Simulation summary

[r2SCAN+rVV10] NaTlBaCl6 in P312: calculated smallest direct gap including spin–orbit coupling (SOC) = 2.95 eV
[r2SCAN+rVV10] HfSe2IBr in P-1: calculated smallest direct gap including spin–orbit coupling (SOC) = 1.63 eV
[r2SCAN] KTlTiF6 in P312: calculated smallest direct gap including spin–orbit coupling (SOC) = 4.27 eV
[r2SCAN+rVV10] NaGe3SbTe5 in R3m: calculated smallest direct gap including spin–orbit coupling (SOC) = 0.74 eV
[r2SCAN+rVV10] CsPbAsCl6 in P312: calculated smallest direct gap including spin–orbit coupling (SOC) = 3.25 eV
[r2SCAN+rVV10] Rb2LiNbTe4 in Fddd: calculated smallest direct gap including spin–orbit coupling (SOC) = 1.13 eV
[r2SCAN+rVV10] Ca5PoSe4 in I4/m: calculated smallest direct gap including spin–orbit coupling (SOC) = 2.23 eV
[r2SCAN] Zr2OsPtBi2 in I-42d: calculated smallest direct gap including spin–orbit coupling (SOC) = 0.28 eV
[r2SCAN] Hg2CdO2(SO4) in P-1: calculated smallest direct gap including spin–orbit coupling (SOC) = 2.07 eV
[r2SCAN] Cu2HfS3 in P21/m: calculated smallest direct gap including spin–orbit coupling (SOC) = 0.81 eV
[r2SCAN] CsRb2Tl3F6 in C2/m: calculated smallest direct gap including spin–orbit coupling (SOC) = 3.75 eV
[r2SCAN+rVV10] K3La3HfSe8 in R-3m: calculated smallest direct gap including spin–orbit coupling (SOC) = 1.96 eV
[r2SCAN+rVV10] Na3TlCl6 in C2: calculated smallest direct gap including spin–orbit coupling (SOC) = 3.03 eV
[r2SCAN+rVV10] BiHgCl3 in P-1: calculated smallest direct gap including spin–orbit coupling (SOC) = 1.61 eV
[r2SCAN] SbO(AsO4) in C2/c: calculated smallest direct gap including spin–orbit coupling (SOC) = 2.87 eV
[r2SCAN] Na3SnSi3O9F in C2/m: calculated smallest direct gap including spin–orbit coupling (SOC) = 4.99 eV
[r2SCAN+rVV10] Cs6AuH3Br2 in C2/m: calculated smallest direct gap including spin–orbit coupling (SOC) = 2.66 eV
[r2SCAN] CaPaAsO2 in I4mm: calculated smallest direct gap including spin–orbit coupling (SOC) = 0.35 eV
[r2SCAN] Rb2Li2PbO4 in C2/m: calculated smallest direct gap including spin–orbit coupling (SOC) = 2.27 eV
[r2SCAN+rVV10] CsTl2NbO4 in Pmn21: calculated smallest direct gap including spin–orbit coupling (SOC) = 2.44 eV
[r2SCAN] Ag7TaS6 in Cm: calculated smallest direct gap including spin–orbit coupling (SOC) = 1.46 eV
[r2SCAN+rVV10] Sb3AsTe6 in P21/m: calculated smallest direct gap including spin–orbit coupling (SOC) = 0.21 eV
[r2SCAN] Tl2ZrSi3O9 in P63/m: calculated smallest direct gap including spin–orbit coupling (SOC) = 3.59 eV
[r2SCAN+rVV10] Rb2CaHgBr6 in P21/c: calculated smallest direct gap including spin–orbit coupling (SOC) = 2.72 eV